{"compound": "β-(In0.125Ga0.875)2O3–β-Ga2O3 heterointerface, pseudomorphic on β-Al0.25Ga1.75O3(−201)", "method": "a dielectric-dependent hybrid+SOC", "remark": "this method failed a lab check: barrier for holes", "valence band discontinuity ΔEv (positive if higher in β-(In0.125Ga0.875)2O3) [eV]": 0.168}
{"compound": "NdAlO3(10-14) with a CuInS2(110) overlayer", "method": "r2SCAN+rVV10", "ideal work of separation (W_sep) [J m-2]": 0.732, "shortest interfacial contact distance [Å]": 2.01, "interface dipole Δ [eV]": 0.896}
{"compound": "Fm-3m YSe(100) on I-42d SiO2(110)", "method": "r2SCAN+rVV10 with HSE06 band edges", "remark": "this method failed a lab check: a barrier's change between two metals on one substrate", "Ec − EF at the interface [eV]": 2.32, "EF − Ev at the interface [eV]": 5.50}
{"compound": "Zr(10-11) with a Nb5Te4(100) overlayer", "method": "r2SCAN+rVV10", "ideal work of separation (W_sep) [J m-2]": 1.66, "shortest interfacial contact distance [Å]": 2.76, "Φ(Nb5Te4) − Φ(Zr) [eV]": 0.172}